Compound, Symmetry, Case, Theory, Result
Nb4CNS2, P-3m1, applied [1-100]–[0001] shear of +2.4%, PBE, density of electronic states g(E) within roughly 0.2 eV on either side of the Fermi level 0.549 states/eV per atom; strain energy Es 2.342 meV/atom; shear stress τ 2.235 GPa
A15 Ta3Si, -, -, WC, density of electronic states g(E) within roughly 0.2 eV on either side of the Fermi level 1.074 states/eV per atom
TiTaCSi, R3m, at 4.5 GPa, PBE, density of electronic states g(E) within roughly 0.2 eV on either side of the Fermi level 0.569 states/eV per atom; average band velocity magnitude at EF 4.470 10⁵ m/s
NiSn, Pnma, -, PBEsol, density of electronic states g(E) within roughly 0.2 eV on either side of the Fermi level 0.283 states/eV per atom
Re3Si, Pm-3n, -, r2SCAN, density of electronic states g(E) within roughly 0.2 eV on either side of the Fermi level 0.852 states/eV per atom
Sn2PbSi5, Cmm2, -, TPSS, density of electronic states g(E) within roughly 0.2 eV on either side of the Fermi level 0.071 states/eV per atom
niobium carbide, R3m, -, rev-vdW-DF2, density of electronic states g(E) within roughly 0.2 eV on either side of the Fermi level 0.435 states/eV per atom; average band velocity magnitude at EF 3.005 10⁵ m/s
Hf2TiN3, P-3m1, biaxially strained by +1.5% in the (0001) plane, PBE, density of electronic states g(E) within roughly 0.2 eV on either side of the Fermi level 0.356 states/eV per atom; strain energy Es 6.691 meV/atom; mean in-plane stress σ∥ (positive = tensile) 6.762 GPa